[r2SCAN+rVV10] fluorinated α-Al2O3(0001), with 15.3 F per nm², ligand transfer F* + SiCl4 → Cl* + SiFCl3, which hands Cl to a top Al atom (originally bonded to 3 O and 3 F; already with 2 Cl in place of as many F), 1.37 nm² cell: net Bader charge on the reacting Al atom at the saddle point = 2.51 e, net Bader charge on the reacting F atom at the saddle point = -0.90 e, net Bader charge on the reacting Si atom at the saddle point = 2.98 e, net Bader charge on the reacting Cl atom at the saddle point = -0.75 e
[r2SCAN+rVV10] hydroxylated α-cristobalite SiO2(101) (single silanols, 4.9 OH/nm²), reaction O-AlMeCl* + H → O-AlCl* + CH4 (ligand's removal by a hydrogen atom; following O-H* + AlMe2Cl → O-AlMeCl* + CH4; the grafted Al is bonded to one O and one OH of the surface), in-plane supercell area of 1.63 nm² (remark: charges from the smooth valence density): QTAIM charge on the reacting Al atom at the transition state = 2.21 e, QTAIM charge on the reacting C atom at the transition state = -0.64 e, QTAIM charge on the reacting H atom at the transition state = -0.09 e
[r2SCAN+rVV10] (11-20) face of alpha-AlF3, ligand transfer F* + SiHCl(CH3)2 → Cl* + SiHF(CH3)2, which hands Cl to a top Al atom (originally bonded to 5 F), surface area of 1.39 nm² per cell: net Bader charge on the reacting Al atom at the saddle point = 2.63 e, net Bader charge on the reacting F atom at the saddle point = -0.90 e, net Bader charge on the reacting Si atom at the saddle point = 2.88 e, net Bader charge on the reacting Cl atom at the saddle point = -0.76 e